Calculated properties

trigonal Ag5Pb2O6 in P-31m, antimony substituting for lead, 1 in 4; r²SCAN (remark: doubtful); substitution energy E_sub: -2.12 eV
WMoSe4 in P-6m2, V substituting for W, 1 in 4; PBE (remark: doubtful: it includes the strain energy of another functional's geometry); substitution energy E_sub: -0.30 eV
tetragonal Si2CGe in P-4m2, phosphorus substituting for germanium, 1 in 8; PBE (remark: doubtful: it includes the strain energy of another functional's geometry); substitution energy E_sub: -0.55 eV
cubic NaCu2 in Fd-3m, lithium substituting for copper, 1 in 16; r²SCAN; substitution energy E_sub: 0.06 eV
tetragonal Ba2LaCu2TaO8 in P4/mmm, fluorine substituting for oxygen (2-fold site), 1 in 16; PBE; substitution energy E_sub: -0.98 eV
FeB-type hafnium monosilicide in Pnma, niobium substituting for hafnium, 1 in 16; PBE; substitution energy E_sub: 0.49 eV
trigonal molybdenum phosphide in P3m1, selenium substituting for phosphorus, 1 in 18; AM05 (remark: doubtful: it includes the strain energy of another functional's geometry); substitution energy E_sub: 1.53 eV
monoclinic Sb4Se3Te3 in Pm, bromine substituting for tellurium (site 1 of 3), 1 in 12; r²SCAN+D3(BJ) (remark: doubtful: it includes the strain energy of another functional's geometry); substitution energy E_sub: -0.47 eV
orthorhombic YScInN3 in Imm2, titanium substituting for yttrium, 1 in 5; LDA (remark: doubtful: it includes the strain energy of another functional's geometry); substitution energy E_sub: 0.85 eV
ferroelectric LN in R3c, lead substituting for lithium, 1 in 8; PBE; substitution energy E_sub: 4.37 eV
rhombohedral Pb4SSe3 in R-3m, antimony substituting for selenium (site 1 of 2), 1 in 12; PET-OMat-S (machine-learned potential); substitution energy E_sub: 1.76 eV
wurtzite SiGe in P63mc, P substituting for Ge, 1 in 24; r²SCAN (remark: doubtful); substitution energy E_sub: 0.48 eV
trigonal Ga3AlN3P in P3m1, mercury substituting for gallium (site 3 of 3), 1 in 12; PET-MAD-S 1.6 (machine-learned potential); substitution energy E_sub: 2.89 eV
orthorhombic Ga3AlAs3Sb in Amm2, cadmium substituting for aluminum, 1 in 4; r²SCAN; substitution energy E_sub: 1.03 eV
Ga7AlAs8 in Pm, N substituting for As (site 1 of 6), 1 in 16; r²SCAN; substitution energy E_sub: 1.13 eV
NbP in I41md, Hf substituting for Nb, 1 in 18; revTPSS (remark: doubtful: it includes the strain energy of another functional's geometry); substitution energy E_sub: -0.21 eV
tetragonal IrCu6Al in P4/mmm, ruthenium substituting for iridium, 1 in 4; LDA (remark: doubtful: it includes the strain energy of another functional's geometry); substitution energy E_sub: 0.68 eV
orthorhombic Na2Mg2SbAs in Pmma, germanium substituting for antimony, 1 in 4; PBEsol; substitution energy E_sub: 1.45 eV
2H-MoTe2 in P63/mmc, Sb substituting for Te, 1 in 16; rev-vdW-DF2; substitution energy E_sub: 1.03 eV
tetragonal Cd2ZrO4 in I41/amd, chlorine substituting for oxygen, 1 in 16; PBE; substitution energy E_sub: 2.18 eV
monoclinic BaCaSb4 in Pm, cadmium substituting for antimony (site 4 of 4), 1 in 16; r²SCAN (remark: doubtful: it includes the strain energy of another functional's geometry); substitution energy E_sub: 0.21 eV
trigonal Al2AsP in P3m1, zinc substituting for aluminum (site 5 of 6), 1 in 18; MACE-MPA-0+D3(BJ) (machine-learned potential); substitution energy E_sub: 1.11 eV
hexagonal Cr3Ge2 in P-6m2, gallium substituting for germanium (3-fold site), 1 in 12; rVV10 (remark: doubtful: it includes the strain energy of another functional's geometry); substitution energy E_sub: 0.03 eV
orthorhombic sodium tetraiodoaluminate in Pnma, potassium substituting for sodium, 1 in 4; PBEsol; substitution energy E_sub: -0.51 eV
Zr4C3N in R-3m, P substituting for C (site 2 of 2), 1 in 12; PBEsol; substitution energy E_sub: 0.39 eV
rhombohedral TaVC2 in R-3m, zirconium substituting for tantalum, 1 in 7; r²SCAN; substitution energy E_sub: -0.33 eV
rhombohedral CoCuSi4 in R-3m, germanium substituting for silicon (10-fold site), under +4.5% of biaxial strain in the (0001) plane ({111} on the underlying cubic axes), 1 in 16; SCAN (remark: doubtful: it includes the strain energy of another functional's geometry); substitution energy E_sub: 0.21 eV
w-aluminum nitride, germanium substituting for aluminum, 1 in 18; LDA; substitution energy E_sub: 4.99 eV
ZnSnP2 in P-4m2, Ge substituting for P, 1 in 16; r²SCAN+D3(BJ); substitution energy E_sub: 1.43 eV
trigonal Hf2SSe3 in P3m1, arsenic substituting for sulfur, 1 in 4; SevenNet-l3i5+D3(BJ) (machine-learned potential); substitution energy E_sub: 2.41 eV
W2MoS4Se2, antimony substituting for selenium (next to 2 Mo and 1 W) in a sheet, 1 in 6; MACE-MPA-0 (machine-learned potential); substitution energy E_sub: 1.61 eV
rhombohedral Cd2GeSiO6 in R3, bismuth substituting for silicon, 1 in 4; r²SCAN; substitution energy E_sub: 6.67 eV